| formula | case | method | remark | result |
|---|---|---|---|---|
| (2×1) reconstruction of clean Si(001) | band of the Ge-H stretch of GeH bonded to three Si (one mode per cell) at the reacting site after the step AsH3(g) → AsH2* + H* (at neighbouring atoms of two dimers in one row (bare Si and bare Ge)), 2.4 nm² cell | r2SCAN+rVV10 | not checked against measurements; this method's intensities are noisy on Si and Ge, and weak ones by twofold or more; the product may have lower forms | infrared intensity (per cell, field normal to the surface) 15 km/mol |
| α-quartz SiO2(0001) with 9.7 geminal silanols per nm² | band of the Si-O stretch of OH bonded to Si (the higher in wavenumber of 2 such; one mode per cell), 1.4 nm² cell | PBEsol | not checked against measurements; rough, from few k-points | infrared intensity (per cell, summed over both in-plane directions) 2600 km/mol |